Simulation summary

compound; case; functional; remark; minimum He ion energy to give the threshold recoil [eV]; minimum Ne ion energy to give the threshold recoil [eV]; minimum Ar ion energy to give the threshold recoil [eV]; minimum Kr ion energy to give the threshold recoil [eV]; minimum Xe ion energy to give the threshold recoil [eV]; minimum electron energy to give the threshold recoil [keV]
hydroxylated monoclinic HfO2(001), with 7.6 bridging OH per nm², then modified (OH replaced by F: 5.7 per nm²); recoil ejection of Hf from the surface, Hf kicked along the outward surface normal, bonded by 4 Hf-O and 2 Hf-F bonds, 1.16 Å beneath the topmost atom, 1.06 nm² supercell, T = 0 K; r2SCAN molecular dynamics; "not checked against measurements; may be off, as the trajectory didn't conserve energy well; it passes close to another atom; from the kinematics of one elastic head-on hit from behind, so not a sputtering threshold"; 244; 57.4; 35.0; 24.1; 21.4; 904